Simulation summary

## Ba1 Rh2 Zn1(11-20) slab (R-3m, no. 166), 11.1 Å film
r2SCAN+SOC results
density of states within about 0.2 eV of the Fermi energy: 0.844 states/eV per atom

## As1 Si2 Te3 Y6 (P-1, no. 2), neutral vacant tellurium site (site 2 of 2), 36-atom cell
DFT-PBEsol results
density of states within about 0.4 eV of the Fermi energy: 0.322 states/eV per atom

## Co2 Mg3 Y2 (P2/m, no. 10)
DFT-HSE06 results
density of states within about 0.4 eV of the Fermi energy: 0.369 states/eV per atom

## Nb1 Si6 W2 (I4/mmm, no. 139)
PET-OMat-S (machine-learned potential) results
minimum optical phonon frequency ω_min at the Γ point (imaginary modes negative): 107.0 1/cm

## Ag2SeO4 (Fddd), (001) surface, 6.3 Å film
DFT-HSE06 results
average nearest-neighbor distance: 1.855 Å
slab thickness between the outermost nuclei: 5.119 Å
smallest interatomic separation: 1.644 Å

## Au1 Pd14 Zr1 (P4/mmm, no. 123), neutral gold on the palladium site (site 5 of 5), 32-atom cell
HISS results
density of states within about 0.4 eV of the Fermi energy: 0.661 states/eV per atom

## Cu1 Pd1 Sc1(100) slab (Cmcm, no. 63), 8.5 Å film
DFT-r2SCAN results
density of states within about 0.2 eV of the Fermi energy: 0.605 states/eV per atom

## S6 Se2 Ta1 W3 (Pmm2, no. 25), chlorine dopant on a selenium site, 1 in 4
DFT (LDA) results
remark: doubtful: it includes the strain energy of another functional's geometry
substitution energy E_sub: -1.1 eV

## Co1 K2 N6 Na1 O12 (Fm-3, no. 202), neutral vacant potassium site, 44-atom cell
DFT-r2SCAN results
computed largest energy gap near the Fermi level: 2.825 eV
computed HOMO-LUMO gap: 0.000 eV

## Ba1 Ga1 Ge1 (P6₃/mmc, no. 194)
HSEsol results
density of states within about 0.4 eV of the Fermi energy: 0.371 states/eV per atom

## O8 Si1 Ti3 (Pm, no. 6), neutral vacant oxygen site (site 3 of 8), 24-atom cell
SCAN0 results
computed HOMO-LUMO gap: 3.425 eV

## Ta3Nb3Co4Cu2 (I4/mmm)
DFT-HSE06 results
computed electronic band gap: 0.0 eV

## Ag5 Ca6 Ir1 (Cmmm, no. 65)
MACE-MPA-0 (machine-learned potential) results
polycrystalline shear modulus in the Voigt-Reuss-Hill approximation: 17.28 GPa
Young's modulus E in the Hill approximation: 44.84 GPa
Poisson's ratio (Voigt–Reuss–Hill average): 0.297
longitudinal wave velocity of the polycrystalline aggregate: 3.304 km s⁻¹
polycrystalline shear wave velocity: 1.775 km s⁻¹
elastic Debye temperature θD: 203.1 K

## Ga5 Mg1(110) slab (C2/m, no. 12), 3.7 Å film
DFT-r2SCAN results
remark: doubtful: it includes the strain energy of another functional's geometry
surface energy per unit area: 0.7 J/m2

## Gd1 In1 Pt2(10-10) slab (P6₃/mmc, no. 194), 11.8 Å film
DFT-r2SCAN results
remark: doubtful: it includes the strain energy of another functional's geometry
surface energy per unit area: 1.6 J/m2

## Al1 Au1 Br3 Cl1 (P1, no. 1), ultrathin sheet, 2 layers
PET-OMAD-S+D3(BJ) (machine-learned potential) results
cleavage energy: 0.3 J/m2